First-principles data

crystal, symmetry, system, theory, result
Zr6Ge2N, P-31m, ε_biax = +1% in the (11-20) plane, GGA-PBEsol, density of states N(E) averaged over approximately EF ± 0.2 eV 0.815 states/eV per atom; strain energy 1.489 meV/atom; average in-plane stress (tensile positive) 1.210 GPa
CsCoS2, Immm, -, GGA-PBEsol, density of states N(E) averaged over approximately EF ± 0.2 eV 0.684 states/eV per atom; spin polarisation of the electronic states near the Fermi level -34.59 %; largest local magnetic moment (spin contribution) 0.444 μ_B